Computed values

compound	space group	case	theory	remark	result
amorphous oxide of In and Ga in the atomic ratio 1:1	-	O atom (bonded to 1 In and 2 Ga at 1.84 to 2.18 Å), undefected host, quenched structure no. 3	r²SCAN	such values missed their lab check; a learned potential made the glass	¹⁷O NMR quadrupolar coupling parameter C_Q 5.72 MHz; EFG asymmetry parameter η 0.44
gaseous AlHCl	-	name: chlorohydridoaluminium	ωB97X-D3(BJ)	-	ω_harm (mode 1 of 3, numbered by increasing wavenumber) 513 cm^-1; ω_harm (mode 2 of 3, numbered by increasing wavenumber) 578 cm^-1; ω_harm (mode 3 of 3, numbered by increasing wavenumber) 1847 cm^-1
Rh adatoms on Rh(211)	-	surface cell area 1.07 nm²	rev-vdW-DF2	not checked against measurements	integral formation energy per adsorbate at 0.9 nm⁻², Rh(s) reference 0.40 eV; integral formation energy per adsorbate at 5.6 nm⁻², Rh(s) reference 0.02 eV; integral formation energy per adsorbate at 11.2 nm⁻², Rh(s) reference 0.02 eV; integral formation energy per adsorbate at 16.9 nm⁻², Rh(s) reference 0.02 eV
InGaZnO4	P2/m	Hf on In's site next to a vacancy of In, Ga and Zn ordered in rows, charge -1, spin 1/2, on the In site with 6 O at a mean 2.19 Å and the In site with 6 O at a mean 2.19 Å, about C1 symmetry, nucleus: Zn with 5 O at 1.97 to 2.20 Å, 2.02 Å from the atom with the most spin	DD-PBE0 on HSE06 geometries	-	quadrupole coupling constant of ⁶⁷Zn -7.82 MHz; ∫(ρ↑ − ρ↓) dV over the atom's Voronoi cell 0.007 electrons
unimolecular decomposition of SnOCl2(g) to SnCl2(g) and O(g)	-	-	r2SCAN-D4//ωB97X-D3(BJ)	not checked against measurements	0 K bond dissociation energy 2.44 eV
two-atom system of uncharged Kr and Ba in free space	-	lowest-lying state found, rV(r)/(Z_1Z_2) in atomic units	scalar-relativistic r2SCAN	not checked against measurements	screening function at r = 3.75 Å 1.31e-05; screening function at r = 4 Å 1.04e-05
wurtzite AlN with 16.7% Mg and 8.33% Ta on the cation sublattice	-	(0001)-oriented film at +2% biaxial strain, single Al36Mg8Ta4N48 special quasirandom structure	r2SCAN+rVV10	-	average Born dynamical charge of Al transverse to the c axis 2.61 e; mean Z*∥(Al), parallel to c 2.76 e; average Born dynamical charge of Mg transverse to the c axis 1.82 e; mean Z*∥(Mg), parallel to c 2.05 e; average Born dynamical charge of Ta transverse to the c axis 3.63 e; mean Z*∥(Ta), parallel to c 4.40 e
rock-salt niobium(IV) carbide	Fm-3m, #225	crystal structure from r2SCAN	LAK + Boltzmann transport with a constant mean free path	the same calculation in r2SCAN missed its lab check	ordinary low-field Hall coefficient RH at 295 K (negative for electrons) -0.933 ×10⁻¹⁰ m³/C
TiH(NH)F(ads) → TiHF(ads) + NH(ads) on mixed-terminated (N/Ti) TiN(100)	-	-	harmonic transition-state theory on r2SCAN+rVV10//rev-vdW-DF2	the same calculation in rev-vdW-DF2 missed its lab check on barriers; the saddle has no imaginary mode on a rigid slab	200 °C forward rate constant, log10(k/s⁻¹) -15.7; 300 °C forward rate constant, log10(k/s⁻¹) -10.6; 400 °C forward rate constant, log10(k/s⁻¹) -7.1; log10(k_rev/s⁻¹) at 300 °C, per site at unit coverages 7.5
polar orthorhombic (Pca21) ZrO2 with Sr on 3.12% of the cation sites and compensating vacancies on 1.56% of the O sites	-	clamped to the polar phase's (001) plane at -2% biaxial strain, in its own lowest orientation, one quasi-random Zr31SrO63 cell	r²SCAN	not checked against measurements	relative energy with respect to the ferroelectric Pca2_1 film -22.5 meV per formula unit
carbon (C)	Fd-3m, #227	point defect Mo_C, overall spin moment 2 μB when the defect charge is 0, 1 μB when it is -1	HSE	-	generalised configuration coordinate offset ΔQ between the 0 and -1 charge states 0.18 amu^½ Å; maximum ionic displacement between the 0 and -1 charge states 0.01 Å
rutile TiO2 with 1 Ge for Ti in 8 formula units	-	(110) film at +2% biaxial strain, space group Cm, the ideal rutile cell's axes a ≤ b, single domain at 0 K and fixed strain	GGA-PBEsol	the same calculation in r2SCAN+rVV10 missed its lab check; functionals disagree on whether it's polar; for one orientation of the dopants; the soft mode is very sensitive to the pseudopotentials; the cell is polar, so this may be a frozen ferroelectric's response; undoped rutile TiO2 comes out much too soft	secant permittivity along the film normal between ±1 MV/cm 148; out-of-plane induced polarization at 1 MV/cm 12.99 μC/cm2; stored energy density U (E = 1 MV/cm, out of plane) 5.17 J/cm³